DFT results

According to DFT (r2SCAN), LaCo2Sb2 in P4/nmm has a slope of ln(magnetic moment) vs. ln(volume) of 2.36 and a bulk modulus of 107 GPa. According to DFT (r2SCAN), NbCr in Pm-3m has a slope of ln(magnetic moment) vs. ln(volume) of 3.74 and a bulk modulus of 177 GPa. According to DFT (r2SCAN), Y3AuAl3 in C2/m has a slope of ln(magnetic moment) vs. ln(volume) of -1.10 and a bulk modulus of 77.2 GPa. According to DFT (r2SCAN), Ag3Mn3VSe8 in R-3m has a slope of ln(magnetic moment) vs. ln(volume) of 0.37 and a bulk modulus of 62.0 GPa. According to DFT (r2SCAN), dicobalt silicide in Pbcm has a slope of ln(magnetic moment) vs. ln(volume) of 1.38 and a bulk modulus of 201 GPa. At the DFT (r2SCAN) level, CoNi in P4/nmm shows a slope of ln(magnetic moment) vs. ln(volume) of 0.52 and a bulk modulus of 219 GPa. According to DFT (r2SCAN), CoNiAs2 in P-3m1 has a slope of ln(magnetic moment) vs. ln(volume) of 15.7 and a bulk modulus of 151 GPa. According to DFT (r2SCAN), Ni5Ir3 in Cmmm has a slope of ln(magnetic moment) vs. ln(volume) of 12.5 and a bulk modulus of 254 GPa. According to DFT (r2SCAN), Cr2MnFe in Pmmm has a slope of ln(magnetic moment) vs. ln(volume) of 1.59 and a bulk modulus of 112 GPa. At the DFT (r2SCAN) level, GdFeSi in P4/nmm shows a slope of ln(magnetic moment) vs. ln(volume) of 0.26 and a bulk modulus of 86.4 GPa. According to DFT (r2SCAN), Cu2OF2 in Ibam has a slope of ln(magnetic moment) vs. ln(volume) of -0.01 and a bulk modulus of 93.1 GPa. At the DFT (r2SCAN) level, Zr2PdGa3 in P63/mmc shows a slope of ln(magnetic moment) vs. ln(volume) of 1.09 and a bulk modulus of 135 GPa. According to DFT (r2SCAN), La4CoPd3 in Pmm2 has a slope of ln(magnetic moment) vs. ln(volume) of 3.03 and a bulk modulus of 61.8 GPa. At the DFT (r2SCAN) level, Ta2Fe3Ir in P63/mmc shows a slope of ln(magnetic moment) vs. ln(volume) of 1.37 and a bulk modulus of 209 GPa. According to r²SCAN+U, Sr4LaFe4CrO15 in Cm has a slope of ln(magnetic moment) vs. ln(volume) of 0.16 and a bulk modulus of 155 GPa. At the DFT (r2SCAN) level, NbMn4Fe in F-43m shows a slope of ln(magnetic moment) vs. ln(volume) of 1.55 and a bulk modulus of 130 GPa.